Q: What does LAK on r2SCAN geometries give for a Ga atom (bonded to 4 O; 3.48 Å from the defect) at interstitial H (charge -1; as H on metal; nearest metals Ga at 1.5 Å, Zn at 2.3 Å, Ga at 2.5 Å, Ga at 2.9 Å and Zn at 3.0 Å) in amorphous form of InGaZnO4 (remark: such values missed their lab check; a learned potential made the glass; the structure isn't a minimum in HSE06; usually not the lowest form at this charge)?
A: The ⁷¹Ga NMR quadrupolar coupling parameter C_Q is -11.9 MHz.

Task: estimate the HSE06 on r2SCAN geometries result for a Ga atom (bonded to 4 O; 2.60 Å from the defect) at interstitial H (charge -1; as H on metal; nearest metals Ga at 1.6 Å, Ga at 2.2 Å, Ga at 2.5 Å, Ga at 2.6 Å and Ga at 3.2 Å) in amorphous form of Ga2O3 (remark: such values missed their lab check; a learned potential made the glass; usually not the lowest form at this charge; includes a lasting rearrangement of the glass).
Answer: ⁷¹Ga NMR quadrupolar coupling parameter C_Q -15.7 MHz

Task: estimate the LAK on r2SCAN geometries result for a Ga atom (bonded to 4 O at 1.84 to 1.87 Å) in amorphous indium gallium zinc oxide with an atomic ratio of In:Ga:Zn = 3:1:2 (defect-free quenched configuration #6) (remark: such values missed their lab check; a learned potential made the glass).
Answer: ⁷¹Ga NMR quadrupolar coupling parameter C_Q 8.7 MHz

Q: What does LAK on r2SCAN geometries give for a Ga atom (bonded to 4 O at 1.81 to 1.93 Å) in a-GaZnO (Ga:Zn = 1:2) (defect-free quenched configuration #1) (remark: such values missed their lab check; a learned potential made the glass)?
A: The ⁷¹Ga NMR quadrupolar coupling parameter C_Q is 21.8 MHz.

Q: What does DFT-r2SCAN give for a Ga atom (bonded to 4 O; 3.18 Å from the defect) at interstitial H (charge -1; as a hydroxyl; nearest metals In at 2.6 Å, In at 2.7 Å, Ga at 2.9 Å, Ga at 3.0 Å and Ga at 3.2 Å) in a-InGaO (In:Ga = 1:2) (remark: such values missed their lab check; a learned potential made the glass; metals trap two of the electrons, and in HSE06 such forms are almost never as stable as charge +1; includes a lasting rearrangement of the glass)?
A: The ⁷¹Ga NMR quadrupolar coupling parameter C_Q is 14.7 MHz and the EFG asymmetry parameter η is 0.76.

Task: estimate the HSE06 on r2SCAN geometries result for a Ga atom (bonded to 4 O; 2.65 Å from the defect) at interstitial H (charge +1; as a hydroxyl; nearest metals In at 2.5 Å, Ga at 2.7 Å, In at 2.7 Å, In at 2.8 Å and In at 3.1 Å) in amorphous indium gallium zinc oxide with an atomic ratio of In:Ga:Zn = 2:1:1 (remark: such values missed their lab check; a learned potential made the glass).
Answer: ⁷¹Ga NMR quadrupolar coupling parameter C_Q -18.9 MHz

Task: estimate the LAK on r2SCAN geometries result for a Ga atom (bonded to 4 O; 3.13 Å from the defect) at interstitial H (charge -1; as a hydroxyl; nearest metals Zn at 2.4 Å, Zn at 2.5 Å, Zn at 2.8 Å, In at 2.9 Å and Ga at 2.9 Å) in amorphous In-Ga-Zn oxide (In:Ga:Zn = 1:3:2) (remark: such values missed their lab check; a learned potential made the glass; metals trap two of the electrons, and in HSE06 such forms are almost never as stable as charge +1).
Answer: ⁷¹Ga NMR quadrupolar coupling parameter C_Q -12.3 MHz

Task: estimate the DFT-r2SCAN result for a Ga atom (bonded to 5 O; 3.83 Å from the defect) at an O vacancy holding two H (charge +2; as one H on metal and a hydroxyl; the missing O was bonded to 4 In; nearest metals In at 2.1 Å, In at 2.2 Å, In at 2.3 Å, In at 2.6 Å and In at 3.6 Å) in a-InGaO (In:Ga = 2:1) (remark: such values missed their lab check; a learned potential made the glass; the sign means little, as η is near 1).
Answer: ⁷¹Ga NMR quadrupolar coupling parameter C_Q 6.4 MHz and EFG asymmetry parameter η 0.94

Task: estimate the DFT-r2SCAN result for a Ga atom (bonded to 5 O; 2.70 Å from the defect) at interstitial H (charge +1; as a hydroxyl; nearest metals Zn at 2.6 Å, Ga at 2.7 Å, Zn at 2.8 Å, Zn at 2.8 Å and In at 2.9 Å) in amorphous indium gallium zinc oxide with an atomic ratio of In:Ga:Zn = 5:1:6 (remark: such values missed their lab check; a learned potential made the glass).
Answer: ⁷¹Ga NMR quadrupolar coupling parameter C_Q 27.4 MHz and EFG asymmetry parameter η 0.58